Relaxed structures from a DFT study of these cases:
- Sn on Ga's site with added H near the interface of amorphous HfO2 on amorphous InGaZnO4
- Sn on Ga's site near the interface of amorphous HfO2 on amorphous InGaZnO4

They can include metastable forms and reference structures, such as a clean host or a free molecule. Learned potentials proposed many of the starting structures, and made any amorphous part.

A periodic cell (Ga19Hf40In20O160SnZn20, net moment 1 μB), relaxed in HSE06:
260
Lattice="11 0 0 0 11 0 0 0 26.3517" pbc="T T T"
O 7.861 1.011 0.046
O 6.064 8.394 0.121
In 1.738 9.386 0.189
O 4.359 5.73 0.408
O 5.19 0.065 0.457
Ga 0.955 4.348 0.711
O 3.408 8.28 0.66
In 9.473 2.235 0.839
O 10.635 5.734 0.866
Zn 5.239 1.998 0.971
O 0.08 8.188 1.068
O 7.722 9.703 1.518
Zn 7.08 7.617 1.664
O 7.085 5.466 1.781
In 4.806 9.562 1.797
In 9.768 9.786 1.831
O 0.818 10.376 1.839
In 1.926 1.1 1.913
Zn 7.269 0.554 2.022
O 0.794 2.887 2
O 1.909 5.37 2.047
O 3.698 2.175 2.216
In 3.672 6.597 2.184
O 6.644 2.407 2.319
Sn 0.456 6.786 2.435
O 8.898 7.344 2.467
O 9.276 0.894 2.59
O 9.205 3.696 2.716
Ga 8.661 5.485 2.808
O 5.363 7.777 2.788
O 3.229 10.469 2.84
Zn 6.053 4.129 2.856
Zn 2.947 3.771 2.957
O 1.936 7.895 3.07
O 5.885 10.845 3.363
O 4.476 4.933 3.478
Ga 1.641 9.694 3.59
Zn 4.265 0.929 3.729
Zn 8.095 2.424 3.847
In 0.118 3.776 3.83
O 10.475 5.846 3.87
O 10.317 9.359 3.895
O 1.228 0.641 4.108
O 7.774 5.948 4.511
In 10.205 0.417 4.636
O 1.999 3.963 4.639
In 9.12 7.747 4.633
In 5.713 7.241 4.767
Ga 6.828 10.401 4.848
O 6.733 3.292 5.016
O 3.607 6.851 4.951
O 7.252 8.656 4.996
O 8.167 0.691 5.215
O 10.213 2.604 5.239
O 3.744 1.677 5.409
O 2.06 9.453 5.433
In 3.619 4.854 5.574
Ga 7.261 4.807 5.891
In 2.021 0.635 6.118
Zn 5.403 2.189 6.104
Ga 2.978 8.041 6.156
O 5.977 0.095 6.331
O 5.676 5.695 6.258
O 9.9 7.561 6.543
O 10.963 10.754 6.52
O 4.75 8.48 6.704
Zn 0.396 8.823 6.848
Ga 10.64 3.062 6.98
Ga 7.735 0.989 7.095
O 8.319 4.906 7.399
O 1.817 7.454 7.428
O 0.067 4.781 7.452
Ga 4.874 10.152 7.475
O 0.999 1.929 7.633
O 3.312 4.545 7.594
Ga 9.75 6.102 7.614
O 6.472 2.26 7.711
Zn 5.555 6.983 7.749
O 3.13 10.7 7.717
O 9.188 2.181 7.787
Zn 1.743 5.622 8.121
O 8.454 10.597 8.062
In 10.382 0.401 8.461
O 7.19 7.297 8.709
In 7.793 3.474 8.942
O 0.586 9.55 8.872
O 5.747 10.415 9.041
Zn 2.029 2.268 9.191
Ga 4.203 4.546 9.291
O 4.513 6.454 9.28
In 7.558 9.21 9.278
Ga 2.372 10.003 9.28
O 10.245 6.671 9.357
Zn 5.497 1.392 9.46
O 3.934 2.689 9.567
O 6.098 4.495 10.027
O 3.631 8.91 10.03
O 2.407 5.401 10.137
Ga 10.89 8.331 10.092
O 2.155 0.473 10.304
O 7.167 1.971 10.295
O 10.075 0.92 10.423
O 8.997 3.969 10.625
In 6.328 6.611 10.563
Ga 3.155 7.145 10.566
O 9.265 9.025 10.617
Ga 9.616 5.692 10.806
O 1.351 2.755 10.972
O 1.388 7.902 11.087
O 6.48 8.783 11.1
Ga 4.911 9.843 11.12
O 5.043 0.668 11.314
In 8.299 0.672 11.379
Zn 0.638 0.616 11.567
In 3.389 1.843 11.586
O 8.167 6.437 11.635
Zn 6.77 3.365 11.711
Ga 1.702 4.408 11.655
O 10.992 5.206 11.921
O 4.546 6.741 11.895
O 3.489 3.914 12.167
In 9.851 3.237 12.474
In 8.574 8.451 12.552
O 0.288 9.956 12.578
O 4.232 9.418 12.798
O 7.923 2.172 12.906
Ga 4.461 5.224 12.898
Ga 1.042 8.326 12.968
O 8.095 10.513 13.035
O 10.771 1.572 13.209
O 6.183 4.533 13.173
O 2.644 1.024 13.334
O 10.38 7.486 13.363
O 2 6.698 13.457
Zn 5.518 8.254 13.495
O 1.169 3.922 13.605
Zn 7.755 5.807 13.728
O 7.226 7.643 13.85
O 9.383 4.606 14
Zn 10.258 10.729 13.951
Hf 0.218 5.728 14.13
Zn 3.263 10.324 14.15
Hf 1.425 2.123 14.464
Hf 7.426 0.976 14.638
O 4.251 5.514 14.726
O 1.841 8.854 14.747
O 5.659 2.263 15.082
Hf 2.981 7.135 15.267
O 4.707 8.205 15.328
Hf 5.67 4.24 15.4
O 8.965 10.894 15.405
O 0.664 0.317 15.523
O 8.442 2.363 15.729
O 7.34 5.206 15.693
O 6.085 10.832 15.72
O 2.875 2.616 15.847
O 1.639 5.665 15.829
O 0.105 2.793 15.943
O 10.197 6.015 15.917
O 3.345 10.734 16.059
Hf 9.183 4.275 16.2
Hf 4.516 1.262 16.517
Hf 10.008 1.16 16.581
Hf 1.308 9.732 16.705
Hf 5.836 9.038 16.768
O 7.511 8.048 16.932
O 2.4 7.853 17.136
O 10.805 8.259 17.131
O 5.384 4.285 17.337
Hf 0.595 6.409 17.441
Hf 1.755 3.346 17.472
O 10.874 4.336 17.657
O 10.47 10.6 17.823
O 5.094 7.409 17.913
O 5.842 1.469 18.031
O 8.306 4.613 17.974
Hf 6.744 6.106 18.147
Hf 9.04 8.754 18.128
O 9.335 1.974 18.312
O 3.466 2.278 18.253
O 2.248 10.249 18.348
O 2.098 5.142 18.546
O 5.094 9.92 18.508
O 1.031 1.966 18.646
O 7.954 10.397 18.557
Hf 3.541 8.496 19.002
Hf 5.21 3.21 19.139
O 8.126 7.179 19.192
Hf 9.816 3.775 19.306
O 10.583 6.123 19.32
Hf 9.659 0.408 19.642
Hf 6.3 0.246 19.729
Hf 2.554 0.835 19.662
O 5.838 5.285 19.696
O 1.665 7.761 19.677
O 9.977 8.948 19.964
O 6.83 2.498 20.155
O 4.55 1.267 20.357
Hf 1.372 5.758 20.361
O 0.511 0.169 20.607
O 8.643 4.771 20.565
O 2.992 9.914 20.602
O 0.422 4.021 20.712
O 4.257 7.591 20.655
O 9.682 2.194 20.773
O 4.162 3.824 20.779
O 8.09 0.167 20.91
Hf 9.256 6.692 20.905
Hf 0.798 9.115 21.017
O 2.269 1.99 21.357
O 5.977 9.91 21.423
Hf 4.665 5.709 21.575
Hf 7.508 3.531 21.727
O 0.165 7.029 21.73
Hf 0.384 2.222 21.849
O 7.894 7.821 21.848
O 2.545 5.917 21.968
Hf 4.18 9.209 22.233
Hf 4.112 2.323 22.295
O 6.505 5.201 22.274
Hf 7.882 9.777 22.372
O 2.082 8.682 22.581
O 10.056 9.55 22.552
O 4.031 0.206 22.818
O 6.141 2.402 22.859
O 8.945 5.666 22.882
O 5.087 7.365 23.089
O 4.157 4.281 23.201
O 8.646 2.935 23.29
O 0.602 0.824 23.439
Hf 1.545 6.958 23.426
O 0.363 3.383 23.509
Hf 7.232 6.718 23.533
O 8.487 0.12 23.971
O 7.217 8.749 24.089
O 3.22 2.094 24.239
Hf 9.696 4.411 24.332
Hf 10.367 10.434 24.336
O 6.111 0.287 24.549
O 0.075 6.042 24.532
O 3.956 9.262 24.506
Hf 7.245 2.004 24.591
O 2.962 6.345 24.68
Hf 4.118 0.244 24.832
O 5.911 5.818 24.899
O 0.628 8.648 24.867
Hf 1.192 2.069 24.988
Hf 4.053 4.35 25.165
O 8.491 6.328 25.299
Hf 4.582 7.416 25.314
O 5.543 2.98 25.667
O 8.256 3.579 25.678
Hf 7.266 9.997 25.748
Hf 10.164 7.306 25.803
O 9.272 9.252 25.791
O 10.763 0.831 25.898
O 10.764 3.39 25.94
O 2.303 3.672 25.995
O 2.384 0.418 26.098
Zn 7.05 5.007 26.269

A periodic cell (Ga19HHf40In20O160SnZn20, charge +2), relaxed in r2SCAN:
261
Lattice="11 0 0 0 11 0 0 0 26.3517" pbc="T T T"
O 7.842 0.981 0.071
O 6.038 8.362 0.148
In 1.778 9.369 0.138
O 4.48 5.586 0.359
O 5.199 0.057 0.469
Ga 0.944 4.339 0.703
O 3.41 8.21 0.681
In 9.444 2.224 0.825
O 10.588 5.682 0.944
Zn 5.234 1.996 0.97
O 0.185 8.134 1.088
O 7.688 9.686 1.571
Zn 7.091 7.625 1.659
O 7.055 5.472 1.8
In 4.79 9.55 1.799
In 9.777 9.78 1.777
O 0.844 10.338 1.846
In 1.929 1.089 1.889
Zn 7.245 0.552 2.019
O 0.824 2.906 2.028
O 1.955 5.384 2.006
In 3.77 6.511 2.014
O 3.706 2.181 2.236
O 6.629 2.422 2.328
Sn 0.492 6.755 2.465
O 8.905 7.355 2.454
O 9.273 0.883 2.595
O 9.175 3.689 2.749
Ga 8.659 5.49 2.779
O 5.324 7.755 2.822
Zn 2.916 3.767 2.946
Zn 6.018 4.134 2.883
O 3.223 10.45 2.886
O 1.971 7.826 3.256
O 5.859 10.865 3.37
O 4.448 4.983 3.537
Ga 1.602 9.703 3.621
Zn 4.243 0.935 3.749
Zn 8.045 2.423 3.846
In 0.079 3.763 3.833
O 10.466 5.852 3.904
O 10.37 9.358 3.886
O 1.226 0.662 4.115
H 2.733 7.212 4.316
O 7.748 5.981 4.511
In 10.189 0.436 4.619
O 1.966 4.015 4.621
In 9.139 7.754 4.617
In 5.728 7.273 4.768
Ga 6.825 10.429 4.839
O 6.67 3.324 5.003
O 7.27 8.689 4.999
O 3.396 6.915 5.069
O 8.146 0.737 5.206
O 10.199 2.611 5.266
O 3.712 1.76 5.408
O 2.035 9.466 5.481
In 3.59 4.799 5.602
Ga 7.223 4.831 5.875
In 1.998 0.658 6.134
Zn 5.383 2.183 6.116
O 5.6 5.737 6.216
O 5.951 0.124 6.313
Ga 2.964 8.172 6.392
O 9.89 7.59 6.546
O 10.935 10.792 6.521
O 4.791 8.478 6.693
Zn 0.337 8.87 6.888
Ga 10.632 3.097 6.997
Ga 7.738 1.023 7.1
O 8.278 4.936 7.376
O 0.039 4.822 7.463
Ga 4.901 10.17 7.489
O 1.003 1.964 7.638
O 3.272 4.576 7.609
Ga 9.705 6.141 7.633
O 1.788 7.517 7.589
O 6.464 2.292 7.694
O 3.124 10.633 7.692
O 9.177 2.212 7.794
Zn 5.589 6.971 7.769
O 8.454 10.612 8.038
Zn 1.696 5.644 8.191
In 10.375 0.443 8.485
O 7.231 7.286 8.691
O 0.56 9.602 8.878
In 7.781 3.506 8.951
O 5.77 10.451 9.039
Zn 2.008 2.303 9.21
Ga 4.186 4.561 9.32
O 4.514 6.47 9.265
In 7.568 9.219 9.275
Ga 2.361 10.005 9.302
O 10.25 6.714 9.354
Zn 5.49 1.419 9.469
O 3.928 2.695 9.546
O 6.087 4.503 10.023
O 3.656 8.925 10.004
O 2.406 5.413 10.137
Ga 10.883 8.376 10.113
O 2.146 0.495 10.293
O 7.166 1.983 10.284
O 10.079 0.979 10.443
O 9.022 4.001 10.583
In 6.335 6.619 10.585
Ga 3.154 7.169 10.565
O 9.256 9.079 10.621
Ga 9.63 5.721 10.808
O 1.341 2.778 10.979
O 1.4 7.94 11.076
O 6.475 8.788 11.082
Ga 4.913 9.853 11.135
O 5.051 0.68 11.314
In 8.294 0.666 11.384
Zn 0.644 0.625 11.588
In 3.388 1.852 11.601
O 8.182 6.466 11.635
Zn 6.753 3.35 11.727
Ga 1.707 4.428 11.684
O 10.998 5.23 11.92
O 4.541 6.759 11.884
O 3.513 3.932 12.133
In 9.86 3.236 12.446
In 8.582 8.468 12.582
O 0.253 9.946 12.555
O 4.216 9.414 12.796
O 7.924 2.183 12.893
Ga 4.467 5.244 12.898
Ga 1.052 8.333 12.977
O 8.02 10.509 13.032
O 10.765 1.561 13.205
O 6.195 4.553 13.151
O 2.618 1 13.323
O 2.008 6.688 13.436
O 10.384 7.491 13.368
Zn 5.516 8.267 13.506
O 1.179 3.921 13.596
Zn 7.766 5.807 13.742
O 7.211 7.634 13.858
O 9.381 4.604 13.99
Zn 10.286 10.72 13.973
Hf 0.212 5.728 14.138
Zn 3.27 10.32 14.166
Hf 1.42 2.122 14.471
Hf 7.413 0.966 14.628
O 4.253 5.513 14.723
O 1.84 8.854 14.734
O 5.647 2.254 15.046
Hf 2.984 7.129 15.263
O 4.699 8.217 15.324
Hf 5.672 4.23 15.39
O 8.965 10.877 15.388
O 0.661 0.31 15.521
O 8.421 2.354 15.729
O 7.337 5.213 15.704
O 6.082 10.828 15.718
O 2.873 2.617 15.837
O 1.637 5.656 15.823
O 0.081 2.789 15.928
O 10.187 6.015 15.92
O 3.339 10.73 16.065
Hf 9.188 4.26 16.203
Hf 4.517 1.261 16.506
Hf 9.993 1.153 16.579
Hf 1.299 9.727 16.71
Hf 5.838 9.037 16.768
O 7.516 8.047 16.916
O 2.399 7.846 17.13
O 10.803 8.255 17.128
O 5.366 4.256 17.318
Hf 0.599 6.406 17.444
Hf 1.761 3.343 17.473
O 10.883 4.331 17.649
O 10.465 10.596 17.834
O 5.088 7.394 17.897
O 5.845 1.453 18.022
O 8.308 4.602 17.976
Hf 6.753 6.099 18.113
Hf 9.038 8.749 18.125
O 9.33 1.986 18.311
O 3.463 2.26 18.25
O 2.239 10.241 18.352
O 2.116 5.129 18.544
O 5.095 9.908 18.521
O 7.955 10.396 18.564
O 1.02 1.964 18.651
Hf 3.544 8.478 18.988
Hf 5.213 3.202 19.12
O 8.122 7.166 19.173
Hf 9.824 3.794 19.308
O 10.594 6.095 19.322
Hf 9.646 0.431 19.639
Hf 6.298 0.236 19.728
Hf 2.546 0.829 19.654
O 5.841 5.275 19.672
O 1.668 7.745 19.677
O 9.98 8.861 19.977
O 6.833 2.479 20.142
O 4.546 1.253 20.359
Hf 1.396 5.738 20.364
O 0.48 0.158 20.614
O 8.65 4.786 20.576
O 4.271 7.584 20.646
O 2.976 9.903 20.608
O 4.142 3.819 20.748
O 0.44 4.004 20.724
O 9.649 2.215 20.788
O 8.096 0.153 20.926
Hf 9.271 6.72 20.884
Hf 0.801 9.099 21.017
O 2.259 1.967 21.367
O 5.968 9.908 21.44
Hf 4.696 5.692 21.533
Hf 7.54 3.497 21.705
O 0.179 7.006 21.747
O 7.879 7.82 21.837
Hf 0.372 2.218 21.852
O 2.57 5.909 21.976
O 6.532 5.182 22.25
Hf 4.166 9.204 22.22
Hf 4.114 2.313 22.264
Hf 7.867 9.77 22.385
O 2.081 8.665 22.601
O 10.044 9.526 22.568
O 4.013 0.2 22.822
O 6.152 2.37 22.85
O 8.988 5.677 22.9
O 5.08 7.373 23.089
O 4.181 4.266 23.163
O 8.66 2.92 23.303
Hf 1.55 6.929 23.424
O 0.602 0.8 23.453
O 0.37 3.374 23.522
Hf 7.278 6.689 23.519
O 8.496 0.106 24.004
O 7.252 8.71 24.131
O 3.231 2.12 24.244
Hf 9.689 4.404 24.347
Hf 10.376 10.411 24.337
O 6.121 0.235 24.538
O 3.938 9.258 24.548
Hf 7.252 1.972 24.574
O 0.106 6.01 24.593
O 2.974 6.314 24.71
Hf 4.133 0.253 24.824
O 5.951 5.795 24.845
O 0.612 8.627 24.868
Hf 1.183 2.059 24.99
Hf 4.043 4.261 25.115
Hf 4.615 7.382 25.227
O 8.511 6.294 25.332
O 5.542 2.909 25.641
O 8.235 3.557 25.701
Hf 10.178 7.27 25.844
Hf 7.257 9.969 25.771
O 10.773 0.814 25.935
O 9.293 9.248 25.888
O 10.755 3.376 25.952
O 2.297 3.646 26.01
O 2.405 0.418 26.112
Zn 7.005 4.99 26.276

A periodic cell (Ga19HHf40In20O160SnZn20, charge +2), relaxed in r2SCAN:
261
Lattice="11 0 0 0 11 0 0 0 26.3517" pbc="T T T"
O 7.844 0.956 0.068
O 6.054 8.337 0.141
In 1.811 9.347 0.133
O 4.507 5.543 0.339
O 5.213 0.026 0.471
Ga 0.977 4.342 0.707
O 3.415 8.163 0.717
In 9.42 2.234 0.819
O 10.605 5.67 0.895
Zn 5.26 1.973 0.97
O 0.205 8.137 1.083
O 7.712 9.654 1.576
Zn 7.123 7.617 1.668
O 7.059 5.461 1.812
In 4.788 9.521 1.802
In 9.799 9.813 1.755
O 0.858 10.349 1.838
In 1.955 1.094 1.852
Zn 7.254 0.521 2.025
O 1.955 5.435 2.026
In 3.838 6.435 2.018
O 0.903 2.936 2.053
O 3.735 2.162 2.232
O 6.669 2.404 2.311
Sn 0.416 6.734 2.443
O 8.97 7.311 2.46
O 9.281 0.888 2.585
O 9.201 3.682 2.743
Ga 8.639 5.463 2.825
O 5.359 7.731 2.801
Zn 6.033 4.092 2.907
O 3.215 10.438 2.883
Zn 2.91 3.723 2.98
O 1.855 7.891 3.282
O 5.863 10.842 3.366
O 4.45 4.93 3.517
Ga 1.562 9.794 3.643
Zn 4.246 0.908 3.748
Zn 8.065 2.417 3.849
In 0.101 3.755 3.852
O 10.493 5.829 3.936
O 10.35 9.386 3.881
H 2.412 7.459 4.026
O 1.211 0.698 4.119
O 7.773 5.979 4.518
In 10.173 0.448 4.636
In 9.13 7.766 4.625
O 1.981 3.987 4.658
In 5.66 7.31 4.791
Ga 6.819 10.425 4.849
O 6.678 3.333 4.986
O 3.447 6.944 4.981
O 7.253 8.681 4.995
O 8.136 0.74 5.205
O 10.179 2.618 5.271
O 3.718 1.721 5.4
O 2.039 9.49 5.481
In 3.568 4.901 5.595
Ga 7.223 4.839 5.876
In 1.998 0.679 6.148
Zn 5.369 2.206 6.106
O 5.616 5.743 6.226
O 5.954 0.127 6.322
Ga 2.965 8.128 6.312
O 9.887 7.605 6.549
O 10.936 10.796 6.524
O 4.775 8.497 6.704
Zn 0.355 8.873 6.889
Ga 10.614 3.106 7.004
Ga 7.716 1.026 7.104
O 8.283 4.938 7.376
O 0.033 4.829 7.462
O 1.789 7.506 7.535
Ga 4.881 10.185 7.493
O 0.985 1.974 7.644
O 3.272 4.585 7.603
Ga 9.703 6.151 7.63
O 6.45 2.311 7.684
O 3.122 10.692 7.716
O 9.162 2.213 7.796
Zn 5.581 6.987 7.769
O 8.446 10.616 8.033
Zn 1.694 5.649 8.185
In 10.366 0.444 8.483
O 7.228 7.292 8.69
In 7.772 3.515 8.947
O 0.564 9.602 8.876
O 5.763 10.461 9.041
Zn 1.997 2.311 9.214
Ga 4.181 4.569 9.31
O 4.512 6.479 9.269
In 7.56 9.226 9.272
Ga 2.359 10.021 9.303
O 10.248 6.72 9.353
Zn 5.476 1.429 9.468
O 3.917 2.705 9.548
O 6.081 4.509 10.023
O 3.649 8.934 10.003
O 2.401 5.423 10.135
Ga 10.88 8.382 10.113
O 2.136 0.504 10.305
O 7.158 1.987 10.276
O 10.072 0.98 10.442
O 9.014 4.006 10.584
In 6.332 6.624 10.582
Ga 3.152 7.177 10.565
O 9.252 9.085 10.618
Ga 9.625 5.725 10.804
O 1.327 2.79 10.98
O 1.396 7.943 11.076
O 6.471 8.794 11.081
Ga 4.91 9.863 11.13
O 5.045 0.69 11.316
In 8.283 0.671 11.378
Zn 0.633 0.623 11.589
In 3.38 1.859 11.602
O 8.179 6.472 11.634
Zn 6.755 3.357 11.722
Ga 1.703 4.439 11.681
O 10.992 5.236 11.919
O 4.54 6.765 11.887
O 3.504 3.937 12.138
In 9.862 3.238 12.44
In 8.579 8.472 12.579
O 0.245 9.944 12.554
O 4.215 9.42 12.791
O 7.922 2.186 12.889
Ga 4.466 5.246 12.896
Ga 1.049 8.332 12.975
O 8.015 10.514 13.028
O 10.759 1.56 13.206
O 6.194 4.556 13.15
O 2.615 1.003 13.325
O 2.005 6.687 13.433
O 10.38 7.493 13.371
Zn 5.513 8.268 13.496
O 1.169 3.922 13.596
Zn 7.766 5.811 13.742
O 7.21 7.638 13.857
O 9.376 4.604 13.989
Zn 10.279 10.718 13.971
Hf 0.208 5.73 14.137
Zn 3.268 10.322 14.162
Hf 1.414 2.123 14.468
Hf 7.41 0.966 14.621
O 4.253 5.511 14.723
O 1.841 8.854 14.731
O 5.645 2.251 15.04
Hf 2.985 7.127 15.257
O 4.7 8.215 15.317
Hf 5.673 4.228 15.384
O 8.959 10.871 15.386
O 0.658 0.307 15.518
O 8.418 2.35 15.726
O 7.336 5.214 15.709
O 6.08 10.826 15.715
O 2.87 2.612 15.836
O 1.636 5.657 15.818
O 0.075 2.783 15.929
O 10.186 6.012 15.922
O 3.338 10.728 16.063
Hf 9.19 4.254 16.2
Hf 4.518 1.258 16.502
Hf 9.989 1.145 16.575
Hf 1.303 9.726 16.706
Hf 5.841 9.032 16.76
O 7.52 8.042 16.913
O 2.403 7.843 17.127
O 10.809 8.252 17.125
O 5.366 4.246 17.312
Hf 0.604 6.403 17.439
Hf 1.764 3.336 17.474
O 10.889 4.326 17.646
O 10.469 10.592 17.832
O 5.093 7.388 17.89
O 5.85 1.446 18.019
O 8.313 4.593 17.975
Hf 6.761 6.094 18.102
Hf 9.043 8.744 18.12
O 3.467 2.25 18.249
O 9.334 1.98 18.309
O 2.243 10.235 18.35
O 2.123 5.122 18.54
O 5.101 9.9 18.516
O 7.961 10.391 18.561
O 1.024 1.962 18.659
Hf 3.551 8.471 18.982
Hf 5.221 3.195 19.113
O 8.131 7.157 19.166
Hf 9.831 3.787 19.304
O 10.602 6.087 19.319
Hf 9.654 0.425 19.636
Hf 6.305 0.228 19.723
Hf 2.551 0.821 19.651
O 5.846 5.268 19.662
O 1.676 7.737 19.673
O 9.987 8.854 19.974
O 6.839 2.473 20.14
O 4.552 1.243 20.358
Hf 1.403 5.731 20.359
O 0.487 0.15 20.613
O 8.657 4.779 20.571
O 4.281 7.576 20.642
O 2.986 9.894 20.604
O 4.148 3.809 20.74
O 0.446 3.998 20.725
O 9.655 2.21 20.789
O 8.104 0.146 20.922
Hf 9.28 6.711 20.878
Hf 0.808 9.09 21.014
O 2.266 1.958 21.367
O 5.976 9.899 21.435
Hf 4.706 5.68 21.52
Hf 7.552 3.488 21.703
O 0.189 6.999 21.743
O 7.887 7.811 21.83
Hf 0.379 2.213 21.85
O 2.581 5.899 21.969
O 6.54 5.174 22.241
Hf 4.174 9.192 22.213
Hf 4.123 2.3 22.256
Hf 7.877 9.761 22.379
O 2.093 8.657 22.596
O 10.055 9.516 22.566
O 4.02 0.182 22.825
O 6.163 2.353 22.845
O 8.995 5.662 22.898
O 5.085 7.371 23.093
O 4.193 4.252 23.151
O 8.668 2.915 23.307
Hf 1.566 6.919 23.416
O 0.609 0.795 23.451
O 0.375 3.367 23.526
Hf 7.29 6.679 23.513
O 8.508 0.104 23.992
O 7.272 8.698 24.125
O 3.238 2.112 24.239
Hf 10.384 10.407 24.334
Hf 9.698 4.398 24.352
O 6.131 0.208 24.529
Hf 7.261 1.95 24.567
O 0.112 6.008 24.572
O 3.927 9.245 24.58
O 2.982 6.297 24.71
Hf 4.145 0.243 24.823
O 5.969 5.779 24.833
O 0.628 8.624 24.865
Hf 1.184 2.053 24.989
Hf 4.06 4.227 25.102
Hf 4.624 7.359 25.226
O 8.525 6.289 25.328
O 5.545 2.864 25.626
O 8.237 3.546 25.707
Hf 10.195 7.271 25.827
Hf 7.259 9.947 25.77
O 10.776 0.809 25.935
O 9.305 9.245 25.882
O 10.771 3.367 25.967
O 2.313 3.633 26.009
O 2.414 0.408 26.107
Zn 7.021 4.997 26.282
